Simulation summary

With DFT (r2SCAN), we obtain for UPaLi2O6 (R-3) an electron effective mass of 6.40 electron masses. Calculations on Zn2CuNiLa (Imm2) with DFT (r2SCAN) yield a mean Bader basin volume (La) of 21.8 Å³, a mean Bader basin volume (Ni) of 16.7 Å³, a mean Bader basin volume (Cu) of 16.2 Å³ and a mean Bader basin volume (Zn) of 16.6 Å³. Calculations on Au5In (R32) with DFT (r2SCAN) yield a mean Bader charge (Au) of -0.19 e and a mean Bader charge (In) of 0.93 e. Calculations on Sc6Pd5Al (Cmmm) with DFT (r2SCAN) yield a nearest neighbours (Sc–Pd) of 2.71 Å and a nearest neighbours (Sc–Al) of 2.90 Å. With r²SCAN+rVV10, we obtain for Au2AgTe4 (I41/a) an interband ε2 (3 eV) of 10 and an interband ε2 (5 eV) of 7.9. Calculations on Y6GeSb2Se3 (C2/m) with r²SCAN+rVV10 yield a calculated band gap of 0.00 eV. With r²SCAN+rVV10, we obtain for Y6Sb5Se (C2/m) an interband ε2 (3 eV) of 10 and an interband ε2 (5 eV) of 10. Calculations on InMnLiI4 (P21/m) with r²SCAN+U+rVV10 yield a sizes of spin moments (with spin-orbit coupling, Mn) of 4.50 μB. With DFT (r2SCAN), we obtain for RuMnSrP2 (I-4m2) a formation energy of -0.92 eV per atom. Calculations on Bi2PdSc6 (P-62m) with DFT (r2SCAN) yield a volume of 23.5 Å³ per atom. With r²SCAN+rVV10, we obtain for PdSr2Si (R3m) an absorption of a small sphere in water (400 to 700 nm) of 48 μm²/μm³ and an absorption of a small sphere in water (700 to 1350 nm) of 6.5 μm²/μm³. With DFT (r2SCAN), we obtain for MgCN2 (P63/mmc) an electron density of states mass of 1.9 m_e, an effective density of conduction states at 300 K of 6.7e+19 per cm³, a distance to the next conduction band of 1.20 eV, a hole mass of 1.9 m_e, a hole density of states mass of 3.4 m_e and an effective density of valence states at 300 K of 1.5e+20 per cm³. With r²SCAN+rVV10, we obtain for SnCa3Te4 (Cmmm) a bulk over shear modulus of 1.63, a longitudinal sound speed of 4.01 km/s, a transverse sound speed of 2.33 km/s, a mean sound speed of 2.59 km/s, a Debye temperature of 242 K and a minimum lattice thermal conductivity of 0.48 W/(m K). With r²SCAN with spin–orbit coupling, we obtain for BiCaTlCl6 (P-31c) a valence spin splitting of 0.00 meV, a valence spin splitting coefficient α of 0.00 eV Å, a conduction spin splitting of 0.00 meV and a conduction spin splitting coefficient α of 0.00 eV Å. With r²SCAN+rVV10, we obtain for C19H18OS (P-1) a mean Bader charge (C) of 0.01 e, a mean Bader charge (H) of 0.05 e, a mean Bader charge (O) of -1.15 e and a mean Bader charge (S) of 0.12 e. Calculations on AuLaSb2 (I4/mmm) with r²SCAN+rVV10 yield a mean Bader basin volume (La) of 22.4 Å³, a mean Bader basin volume (Au) of 22.4 Å³ and a mean Bader basin volume (Sb) of 29.7 Å³. With r²SCAN+U, we obtain for W2CrNaO8 (P2/c) a field gradient Vzz (Na) of -0.77 ×10²¹ V/m², a field gradient's asymmetry (Na) of 0.04, a quadrupole coupling size (Na) of 1.92 MHz, a highest NQR line (Na) of 0.962 MHz, a field gradient Vzz (Cr) of 0.47 ×10²¹ V/m² and a field gradient's asymmetry (Cr) of 0.40. With DFT (r2SCAN), we obtain for InRu2Si (P4/mmm) a states at the Fermi level of 0.53 per eV per atom. With DFT (r2SCAN), we obtain for Li3Nb6O11 (P-3m1) a formation energy of -2.51 eV per atom. Calculations on BeZnS2 (Pmn21) with hybrid DFT (HSE06) yield a calculated least direct gap of 3.90 eV and a calculated band gap with spin-orbit coupling of 3.90 eV. With DFT (r2SCAN), we obtain for TiAs2 (I4/mcm) an absorption of a small sphere in water (400 to 700 nm) of 9.9 μm²/μm³ and an absorption of a small sphere in water (700 to 1350 nm) of 3.2 μm²/μm³. Calculations on Zn6RuLa2 (C2/m) with DFT (r2SCAN) yield a plasma frequency of 2.94 eV, a rms Fermi velocity of 4.21 ×10⁵ m/s, a resistivity times mean free path of 26.4 ×10⁻¹⁶ Ω m², a lowest plasma frequency of 2.70 eV, a highest plasma frequency of 3.29 eV and a resistivity times mean free path along best axis of 22.7 ×10⁻¹⁶ Ω m². Calculations on ordered CsScTe0.5Se1.5 (P3m1) with r²SCAN+rVV10 yield a band centre from the valence band top (filled shells, Te 5p) of -2.01 eV, an electrons per atom (filled shells, Se 4p) of 5.0 and a band centre from the valence band top (filled shells, Se 4p) of -2.66 eV. With DFT (r2SCAN), we obtain for ZnAg4F6 (P4/mnc) a calculated band gap of 1.12 eV.